We ran RPBE on an ordered alloy with Ni substituting for 1 of 16 Ru atoms in ruthenium (space group P6$_3$/mmc) (charge-neutral Ru$_{15}$Ni cell with P$\bar{6}$m2 symmetry, under [0001] uniaxial tensile stress, remaining stresses zero) and found that its true tensile stress (at 11.2% tensile strain) is 33.0 GPa, its true tensile stress (at 12.5% tensile strain) is 32.8 GPa, its true tensile stress (at 15% tensile strain) is 32.4 GPa and its true tensile stress (at 17.5% tensile strain) is 31.5 GPa.
We ran RPBE on an ordered alloy with Ni substituting for 1 of 16 Mo atoms in molybdenum (space group Im$\bar{3}$m) (neutral Mo$_{15}$Ni supercell, space group Pm-3m, uniaxial tension along [100], transverse stresses relaxed) and found that its true tensile stress (at 11.9% tensile strain) is 21.8 GPa, its true tensile stress (at 12.5% tensile strain) is 21.7 GPa, its true tensile stress (at 13.1% tensile strain) is 21.4 GPa, its true tensile stress (at 13.8% tensile strain) is 20.9 GPa and its true tensile stress (at 15% tensile strain) is 19.7 GPa.